Computed values

Formula  Case  Functional  Remark  Result
bare monoclinic WO3(001)  ordered monolayer of the thiol C10H5F17S (R-SH → RS* + H*, R = 1H,1H,2H,2H-perfluorodecyl, H* on a surface anion)  BEEF-vdW on rev-vdW-DF2 geometries  not checked against measurements; a small difference, which magnifies errors; at one density or more, protons moved, so the layer isn't quite the equation's product  energy change per molecule added on taking the packing density from 1.84 to 3.69 per nm² (negative if energy is released) -1.5 eV
bare Cu(111) substrate  ordered monolayer of the alcohol C8H18O (R-OH → RO* + ½ H2, R = octyl)  r2SCAN+rVV10 on rev-vdW-DF2 geometries  not checked against measurements; a small difference, which magnifies errors  energy change per molecule added on taking the packing density from 3.64 to 4.55 per nm² (negative if energy is released) -0.7 eV; energy change per molecule added on taking the packing density from 4.55 to 5.21 per nm² (negative if energy is released) -0.6 eV
bare W(110) substrate  ordered monolayer of the thiol C11H24S (R-SH → RS* + ½ H2, R = undecyl)  optB88-vdW on rev-vdW-DF2 geometries  not checked against measurements; a small difference, which magnifies errors  energy change per molecule added on taking the packing density from 3.54 to 4.04 per nm² (negative if energy is released) -2.5 eV; energy change per molecule added on taking the packing density from 4.04 to 4.72 per nm² (negative if energy is released) -3.7 eV
clean Cu2O(111) surface  ordered monolayer of the carboxylic acid C9H18O2 (R-COOH → RCOO* + H*, R = octyl, H* on a surface anion)  rev-vdW-DF2  not checked against measurements; a non-stoichiometric surface may be more stable; a small difference, which magnifies errors; at one density or more, not every molecule is bonded to the surface; at one density or more, protons moved, so the layer isn't quite the equation's product; at one density or more, includes a rearrangement of the surface  energy change per molecule added on taking the packing density from 3.23 to 4.84 per nm² (negative if energy is released) -1.4 eV
bare Ru(0001) substrate  ordered monolayer of the carboxylic acid C13H26O2 (R-COOH → RCOO* + ½ H2, R = dodecyl)  r2SCAN+rVV10 on rev-vdW-DF2 geometries  not checked against measurements; a small difference, which magnifies errors  energy change per molecule added on taking the packing density from 3.97 to 4.54 per nm² (negative if energy is released) -3.5 eV; energy change per molecule added on taking the packing density from 4.54 to 5.29 per nm² (negative if energy is released) -1.3 eV
bare rutile TiO2(110)  ordered monolayer of the thiol C18H38S (R-SH → RS* + H*, R = octadecyl, H* on a surface anion)  optB88-vdW on rev-vdW-DF2 geometries  not checked against measurements; sensitive to the slab's thickness; a small difference, which magnifies errors; at one density or more, not every molecule is bonded to the surface; at one density or more, protons moved, so the layer isn't quite the equation's product  energy change per molecule added on taking the packing density from 3.49 to 5.23 per nm² (negative if energy is released) -2.3 eV
a-HfO2 with a surface OH coverage of 6.7 per nm²  inhibitor layer of 1,3-dimethylimidazol-2-ylidene (bound by IMe + H* → C5H9N2*), cell footprint 1.19 nm²  optB88-vdW//r2SCAN+rVV10  r2SCAN+rVV10 missed its lab check on layers' densities and losses; one more molecule would fit; one patch of a glass that a learned potential made  reaction energy per additional molecule on increasing the coverage from 0 to 0.8 nm⁻² -2.07 eV; reaction energy per additional molecule on increasing the coverage from 0.8 to 1.7 nm⁻² -1.26 eV
bare Pt(111)  inhibitor layer of trimethoxy(propyl)silane (bound by Si(nPr)(OMe)3 → SiC6H15O3* + ½ H2), 1.67 nm² cell  optB88-vdW//r2SCAN+rVV10  r2SCAN+rVV10 missed its lab check on layers' densities and losses  reaction energy per additional molecule on increasing the coverage from 0 to 0.6 nm⁻² -0.96 eV; reaction energy per additional molecule on increasing the coverage from 0.6 to 1.2 nm⁻² -0.89 eV; reaction energy per additional molecule on increasing the coverage from 1.2 to 1.8 nm⁻² -0.93 eV; reaction energy per additional molecule on increasing the coverage from 1.8 to 2.4 nm⁻² 0.32 eV
a-SiO2 with a surface OH coverage of 4.1 per nm²  inhibitor layer of methoxytrimethylsilane (bound by SiMe3(OMe) + H* → SiC3H9* + CH4O), cell footprint 1.45 nm²  ωB97M-V//r2SCAN+rVV10  r2SCAN+rVV10 missed its lab check on layers' densities and losses; one patch of a glass that a learned potential made; the slab has a lower form; this layer may not form  reaction energy per additional molecule on increasing the coverage from 0 to 0.7 nm⁻² -0.52 eV; reaction energy per additional molecule on increasing the coverage from 0.7 to 1.4 nm⁻² -0.54 eV; reaction energy per additional molecule on increasing the coverage from 1.4 to 2.1 nm⁻² -0.32 eV; reaction energy per additional molecule on increasing the coverage from 2.1 to 2.8 nm⁻² -0.20 eV; reaction energy per additional molecule on increasing the coverage from 2.8 to 3.4 nm⁻² 0.09 eV
a-Al2O3 with a surface OH coverage of 7.2 per nm²  inhibitor layer of methanesulfonic acid (bound by MeSO3H + OH* → CH3SO3* + H2O), cell footprint 1.11 nm²  rev-vdW-DF2//r2SCAN+rVV10  r2SCAN+rVV10 missed its lab check on layers' densities and losses; one patch of a glass that a learned potential made; the slab has a lower form  reaction energy per additional molecule on increasing the coverage from 0 to 0.9 nm⁻² -1.18 eV; reaction energy per additional molecule on increasing the coverage from 0.9 to 1.8 nm⁻² -1.16 eV; reaction energy per additional molecule on increasing the coverage from 1.8 to 2.7 nm⁻² -0.63 eV; reaction energy per additional molecule on increasing the coverage from 2.7 to 3.6 nm⁻² -0.54 eV; reaction energy per additional molecule on increasing the coverage from 3.6 to 4.5 nm⁻² 0.35 eV
amorphous Si2N2O surface terminated with 1.7 NH2, 3.4 OH and 3.4 NH groups per nm²  inhibitor layer of butanethiol (bound by BuSH + NH2* → C4H9S* + NH3), cell footprint 1.18 nm²  r2SCAN+rVV10  this method missed its lab check on layers' densities and losses; one patch of a glass that a learned potential made; the slab has a lower form; this layer may not form  reaction energy per additional molecule on increasing the coverage from 0 to 0.8 nm⁻² -0.38 eV
hydroxylated m-ZrO2(-111) with 4.5 bridging OH/nm²  inhibitor layer of acetylacetone (enol) (bound by Hacac + OH* → C5H7O2* + H2O), cell footprint 1.33 nm²  HSE06-D3(BJ)//r2SCAN+rVV10  r2SCAN+rVV10 missed its lab check on layers' densities and losses  reaction energy per additional molecule on increasing the coverage from 0 to 0.8 nm⁻² -1.09 eV; reaction energy per additional molecule on increasing the coverage from 0.8 to 1.5 nm⁻² -1.15 eV; reaction energy per additional molecule on increasing the coverage from 1.5 to 2.3 nm⁻² -1.10 eV; reaction energy per additional molecule on increasing the coverage from 2.3 to 3 nm⁻² -0.54 eV; reaction energy per additional molecule on increasing the coverage from 3 to 3.8 nm⁻² 0.41 eV
bare Mo(110) substrate  ordered monolayer of the phosphonic acid C4H11O3P (R-PO(OH)2 → RPO3H* + ½ H2, R = butyl)  r2SCAN+rVV10 on rev-vdW-DF2 geometries  not checked against measurements; a small difference, which magnifies errors  energy change per molecule added on taking the packing density from 3.58 to 4.09 per nm² (negative if energy is released) -3.6 eV; energy change per molecule added on taking the packing density from 4.09 to 4.77 per nm² (negative if energy is released) -4.2 eV
amorphous Si3N4 with 4.3 NH2 and 4.3 NH per nm²  inhibitor layer of methanesulfonic acid (bound by MeSO3H + NH2* → CH3SO3* + NH3), 1.16 nm² cell  HSE06-D3(BJ)//r2SCAN+rVV10  r2SCAN+rVV10 missed its lab check on layers' densities and losses; one patch of a glass that a learned potential made; the slab has a lower form  reaction energy per additional molecule on increasing the coverage from 0 to 0.9 nm⁻² -1.19 eV; reaction energy per additional molecule on increasing the coverage from 0.9 to 1.7 nm⁻² -1.09 eV; reaction energy per additional molecule on increasing the coverage from 1.7 to 2.6 nm⁻² -0.88 eV; reaction energy per additional molecule on increasing the coverage from 2.6 to 3.4 nm⁻² -0.89 eV; reaction energy per additional molecule on increasing the coverage from 3.4 to 4.3 nm⁻² -0.03 eV
bare (001) face of TiSi2 in the C54 structure (Strukturbericht notation)  inhibitor layer of (dimethylamino)trimethylsilane (bound by SiMe3(NMe2) → SiC3H9* + C2H6N*), cell footprint 1.57 nm²  optB88-vdW//r2SCAN+rVV10  r2SCAN+rVV10 missed its lab check on layers' densities and losses; its electronic state is in doubt; the slab has a lower form  reaction energy per additional molecule on increasing the coverage from 0.6 to 1.3 nm⁻² -1.27 eV; reaction energy per additional molecule on increasing the coverage from 1.3 to 1.9 nm⁻² -0.59 eV
bare TiN(100)  inhibitor layer of ethanethiol (bound by EtSH → C2H5S* + ½ H2), 1.78 nm² cell  optB88-vdW//r2SCAN+rVV10  r2SCAN+rVV10 missed its lab check on layers' densities and losses  reaction energy per additional molecule on increasing the coverage from 3.9 to 4.5 nm⁻² -1.33 eV; reaction energy per additional molecule on increasing the coverage from 4.5 to 5 nm⁻² -1.09 eV
bare Ta(110) substrate  ordered monolayer of the carboxylic acid C9H18O2 (R-COOH → RCOO* + ½ H2, R = octyl)  rev-vdW-DF2  not checked against measurements; a small difference, which magnifies errors; at one density or more, a carboxylate has bent over, and binds through its carbon too  energy change per molecule added on taking the packing density from 3.72 to 4.35 per nm² (negative if energy is released) -3.1 eV; energy change per molecule added on taking the packing density from 4.35 to 5.21 per nm² (negative if energy is released) -1.2 eV